compound  symmetry  theory  D(E) averaged from about 0.4 eV below to about 0.4 eV above EF [states/eV per atom]
VS2  P42/mnm  DFT (PBEsol)  0.750
LaNi2Si2  I4/mmm  OFR2  0.796